Simulation summary

Crystal & Space group & System & Theory & Remark & Result \\
\hline
Ni$_{3}$Si & No. 221 & Os in an interstitial position (Os$_{\mathrm{i}}$) & RPBE on r2SCAN geometries & not checked against measurements; it pushes an atom of Ni off its site & solution energy of Os relative to bulk Os 4.28 eV \\
Zn on Si's site near the interface of pseudomorphic Si0.75Ge0.25 on Si(001) & - & Si side of interface 1, 2.0 Å in, site bound to 4 Si & hybrid DFT (HSE06) & one site in one model & net spin polarization N↑ − N↓ in charge state 0 0.00 μB; shortest bond length of the Zn atom, to Si, charge state 0 2.338 Å; IAO partial charge on Zn (charge state 0) 1.21 e \\
bare anatase TiO$_{2}$(101) surface & - & band of the Mo-O stretch of O bonded to Mo (one mode per cell) at the reacting site before the step MoO2Cl* → MoO2* + Cl* (earlier: MoO2Cl2 dissociates at its bond to Cl), 1.2 nm² per periodic cell & DFT (PBEsol) & not checked against measurements; rough, from few k-points & per-cell infrared absorption intensity summed over x and y in the surface plane 61 km/mol \\
gas-phase ligand exchange CpNi(allyl) + SiCl$_{4}$ → CpNiCl + SiCl$_{3}$CH$_{2}$CHCH$_{2}$ & - & - & ωB97M-V//ωB97X-D3(BJ) & not checked against measurements & Δ$_{r}$H(298 K) -7.1 kJ/mol; ΔG$_{r}$ at 1 bar and 100 °C -23.3 kJ/mol; ΔG$_{r}$ at 1 bar and 200 °C -26.6 kJ/mol; ΔG$_{r}$ at 1 bar and 300 °C -29.8 kJ/mol; ΔG$_{r}$ at 1 bar and 400 °C -32.7 kJ/mol \\
the aqueous cleavage of the Zr-O bond of Zr(OH)F2-OZr(OH)3 (a cluster model of ZrO2) by HCl & - & 3 further explicit waters, etchant at 1 mol/L, its parts already together, a path on which the metal first binds the new group & ωB97M-V/SMD//B3LYP-D4 & this method missed its lab check; includes the metal's uptake of water; the metal may hold too few waters; forms with a further bridge, which can be much lower, were left out & E$_{elec}$(RC) rel. to isolated reactants -177.2 kJ/mol; electronic energy of the first transition state (Zr-Cl bond formation) relative to the separated reactants -159.8 kJ/mol; electronic energy change from separated reactants to the intermediate in which the metal has gained a ligand other than water and the bond is still intact -196.4 kJ/mol; electronic energy of the second transition state (Zr–O bond breaking) with respect to the isolated reactants -137.2 kJ/mol; electronic energy of the post-reaction complex with respect to the separated reactants -154.0 kJ/mol \\
hydroxylated ($\bar{1}$11) face of monoclinic-phase HfO$_{2}$ with singly coordinated OH at 2.3 nm⁻² and bridging OH at 2.3 nm⁻² & - & band of the S-C stretch of CH3 bonded to S (mixed with the skeletal bend at S bonded to C and three O; one mode per cell) at the reacting site after the step OH* + MeSO3H → O3SMe* + H2O, 1.3 nm² per periodic cell & rev-vdW-DF2 & the product may have lower forms & mean length of the bonds involved in the stretch 1.773 Å \\
zircon-type O$_{4}$SiZr & - & complex of a N substitutional on O and a N substitutional on O (NO–NO), charge +1, spin 1/2, about C1 symmetry, nucleus: O with 1 Si at 1.61 Å and 2 Zr at 2.15 to 2.31 Å, 2.83 Å from the atom with the most spin & hybrid DFT (HSE06) & a lower, rearranged state exists & principal component of A(¹⁷O) with the smallest absolute value -0.75 MHz; ¹⁷O HFC principal value A$_{ii}$ (second largest in magnitude) -0.85 MHz; ¹⁷O A-tensor eigenvalue of largest magnitude -8.99 MHz; core contribution to the ¹⁷O Fermi contact term 2.05 MHz \\
fluorinated ($\bar{1}$11) facet of m-ZrO$_{2}$ carrying 18.0 F per square nanometre & - & reaction Zr* + 4 F* + SiCl4(g) → Zr vacancy + ZrF3Cl(g) + SiFCl3(g) at a top Zr atom (originally bonded to 6 F; already out on the surface, 6.4 Å from its lattice site), rebuilt surface geometry, in-plane cell area 1.33 nm² & r2SCAN+rVV10 & this method missed its lab check on which materials etch; the surface has many rebuilt forms, and lower ones may exist; the surface is metastable, as it has a lower form & total reaction energy per atom removed 2.18 eV \\
(10$\bar{1}$0) surface of AlN, capped with one NH$_{2}$ per top-layer Al and one H per top-layer N, in which 1.1 NH$_{2}$ per nm² have been replaced by Br & - & 0.93 nm² slab cell & HSE06//r2SCAN+rVV10 & - & ΔE$_{vac}$ vs. the unmodified surface (referenced to the potential deep in the slab) 0.51 eV \\
amorphous SiOCN with 11% H (modelled as Si40O40N18C10H14) & - & reaction Si-O + HBr → Si-Br + H-O of one molecule with one Si-O bond, at one 1.61 Å bond picked as typical, with the attacked Si bonded to 2 O, 1 N and 1 C, and the leaving O to 2 Si at an angle of 152° to the bond, at the transition state & r2SCAN+rVV10 & the glass is a bond-switching model; the attacked bond doesn't fully break & net atomic charge on the attacked Si (Bader) 2.99 e; partial charge (Bader) on the leaving O -1.52 e; partial charge (Bader) on the molecule's Br -0.69 e; partial charge (Bader) on the transferred H 0.67 e \\
second intermediate in the aqueous cleavage of the Si-O bond of Si(CH3)(OH)2-OSi(OH)3 (a cluster model of a low-k organosilicate) by H3PO4 with H3O⁺ & - & 3 further explicit waters, etchant at 1 mol/L, its parts already together, associative path; at this point: adduct & ωB97M-V/SMD//B3LYP-D4 & - & Wiberg bond index of the Si–O bond to the leaving group 0.36; intrinsic atomic orbital partial charge on the central silicon atom 1.79 e; partial charge on the leaving oxygen from intrinsic atomic orbital analysis -0.86 e \\
CoFe & No. 221 & under (110)[1$\bar{1}$1] shear, all other stress components relaxed & RPBE & not checked against measurements & γ$_{eng}$ at τ$_{peak}$ 17.5 % \\
Ag$_{2}$Ca & No. 74 & - & hybrid DFT (HSE06) & not checked against measurements & A$_{FS}$ (sum of spin-up and spin-down) 20.7 Å⁻²; average carrier speed at the Fermi level 9.92 ×10⁵ m/s; DOS at E$_{F}$ 0.310 states/(eV atom) \\
wurtzite CdSe (P63mc) with Al on 2.78% of the Cd sites (4.9×10²⁰ cm⁻³) & - & periodic array of neutral dopants, at the undoped r2SCAN+rVV10 lattice, no spin-orbit coupling & TASK on r2SCAN geometries & not checked against measurements & electron–dopant scattering potential (rms matrix element × cell volume) for states 0.45 Å⁻¹ apart and 0.98 eV from the band edge 67 eV Å³ \\
adsorbate-free Cu$_{2}$O(111) & - & recoil ejection of O from the surface, O knocked outward at 0° to the surface normal, starting 1.14 Å below the highest atom, 4 O-Cu bonds to the substrate, 1.24 nm² supercell at 0 K & r2SCAN molecular dynamics & not checked against measurements & recoil energy threshold 7.26 eV; recoil threshold in units of the frozen-atom removal energy 1.08 \\
zinc-doped GaAlAs$_{2}$ (P-4m2) containing 6.8×10²⁰ cm⁻³ of substitutional Zn_Al (6.25% of that sublattice) & - & non-SOC calculation, ordered alloy host at its undoped r2SCAN lattice constants, periodic neutral impurity array & TASK on r2SCAN geometries & the same calculation in HSE06 missed its lab check & hole Drude effective mass 0.486 m_e; bare plasma energy 1.39 eV \\
gaseous W(vtms)(CO)4⁺ & - & doublet, rearranged, cation of: tetracarbonyl(vinyltrimethylsilane)tungsten & ωB97X-D3(BJ) & - & Hirshfeld atomic charge of W 0.22 e; Hirshfeld N$_{α}$ − N$_{β}$ for the W atom 0.59 \\
reaction Mo(CH2CHCH2)Cp(CO)2* → MoCp(CO)2* + CH2CHCH2* on Mo(111) & - & - & RPBE//rev-vdW-DF2 & this method puts whole depositions too far uphill & surface reaction energy ΔE, each adsorbate in its own cell -0.54 eV \\
orthorhombic Hf0.5Zr0.5O2(100) on amorphous SiO2 & - & O atom (bonded to 1 Si at 1.58 Å and 1 Hf at 2.00 Å with an angle of 125°; 3.7 Å from the defect's centre; 0.7 Å into the amorphous SiO2 from the interface) at an O vacancy with added 2 F (charge 0; 0.7 Å into the orthorhombic Hf0.5Zr0.5O2 from the interface) in a stack & r2SCAN ΔSCF on HSE06 geometries & atoms' shifts narrowly missed their lab check; one small model of the interface; the alloy is an ordered stand-in & change in the same atom's O 1s binding energy on introducing the defect -0.88 eV \\
clean bixbyite Y$_{2}$O$_{3}$(111) with 1.5 O/nm² exchanged for S & - & 1.94 nm² slab cell & r2SCAN+rVV10 & - & back bonds broken per computational cell 0 \\
5-layer stack of H-MoTe2 in AbA CaC BcB CaC AbA stacking & - & stacking order: bottom → top, anions: uppercase & HSE06 on r2SCAN+rVV10 geometries & not checked against measurements & CBM at 0.60 of Γ→K vs. vacuum (top surface) -3.870 eV; layer-projected weight of the conduction band minimum (CBM) on layer 1 from the bottom 5 %; layer-projected weight of the conduction band minimum (CBM) on layer 2 from the bottom 23 %; layer-projected weight of the conduction band minimum (CBM) on layer 3 from the bottom 43 %; layer-projected weight of the conduction band minimum (CBM) on layer 4 from the bottom 23 %; layer-projected weight of the conduction band minimum (CBM) on layer 5 from the bottom 5 % \\
Ge-O bond breaking by acid hydrolysis (H$_{3}$O⁺, aqueous) in the Ge(SiH$_{3}$)$_{3}$-OH cluster model of SiGe & - & 3 extra explicit H2O, [etchant] = 1 M, associative pathway & ωB97M-V/C-PCM//B3LYP-D4 & this method missed its lab check; the change with temperature is unreliable & log10 k (Eyring, per bond, k in s⁻¹, 80 °C, 1 M etchant) 6.2; log10 k (Eyring, per bond, k in s⁻¹, 160 °C, 1 M etchant) 5.7 \\
As_Sn point defect in suspended monolayer 1T-SnSe$_{2}$ & - & - & hybrid DFT (HSE06) & such sites, shapes and spins missed their lab check & total spin magnetization for charge state +1 0.0 μB; d$_{NN}$(As–Se), q = +1 2.44 Å; net atomic charge of As from Bader analysis, charge state +1 0.69 e; total spin magnetization for charge state 0 1 μB; d$_{NN}$(As–Se), q = 0 2.63 Å; net atomic charge of As from Bader analysis, charge state 0 0.74 e \\
a-InGaO (In:Ga = 3:1) & - & Ga atom (bonded to 5 O at 1.85 to 2.04 Å), defect-free quenched configuration #5 & HSE06 on r2SCAN geometries & such values missed their lab check; a learned potential made the glass & NQCC C_Q for Ga-71 -15.4 MHz \\